HSE run on aluminium nitride, nitrogen vacancy complexed with zinc on the aluminum site, charge +1, spin 1/2, about Cs symmetry, nucleus: Al with 4 N at 1.88 to 1.91 Å, 2.99 Å from the atom with the most spin, mean of 2 alike (remark: the isotropic part lacks core polarization) finished: principal ²⁷Al hyperfine value (smallest in size) = 5.41 MHz, principal ²⁷Al hyperfine value (middle in size) = 5.48 MHz, principal ²⁷Al hyperfine value (largest in size) = 6.87 MHz